Calculated properties

r2SCAN ΔSCF on r2SCAN+rVV10 geometries run on adsorbate-free Ru (0001) facet, surface Ru atom (bonded to 9 Ru, and to C and Ru of the adsorbate; 0.2 Å above the adsorbate-free surface's top heavy atom; one of 2 alike) beside reacted RuCpEt(CO)2 (split into C8H10ORu (on Ru) and CO (on Ru)), coverage 0.99 per nm² (remark: its lab check passed, but had no case like this; other products may be lower) finished: core-level Ru 3d5/2 binding energy (from the Fermi level, calibrated to one measured line) = 279.72 eV, core-level Ru 3d5/2 binding-energy shift (relative to the substrate's own line) = -0.28 eV, initial-state part of the Ru 3d5/2 shift (relative to the substrate's own line) = -0.29 eV, final-state (screening) part of the Ru 3d5/2 shift (relative to the substrate's own line) = 0.01 eV
RPBE ΔSCF on r2SCAN+rVV10 geometries run on pristine RuAl(110), surface Ru atom (bonded to 6 Al and 4 Ru, and to F of the adsorbate; 0.1 Å above the adsorbate-free surface's top heavy atom; one of 3 alike) beside reacted WF6 (split into F4W (on Al and Ru) and 2 × F (on Al and Ru)), coverage 1.00 per nm² (remark: its lab check passed, but had no case like this; its calibration, in a metal, may not carry over; other products may be lower) finished: core-level Ru 3d5/2 binding energy (from the Fermi level, calibrated to one measured line) = 278.65 eV